Computed values

titanium disilicide (space group Fddd, no. 70), diffusion of interstitial P, at rest P takes a site of Si and pushes that atom out, with a the shortest axis and c the longest | RPBE on rescaled r2SCAN geometries (remark: not checked against measurements; a lower, broken-up form of the interstitial isn't counted; an unconverged hop may be higher; the path seems to pass a lower site, so the real barrier is higher) | migration barrier for diffusion along [100] (without zero-point energy): 0.15 eV | migration barrier for diffusion along [100] (with zero-point energy from r2SCAN): 0.14 eV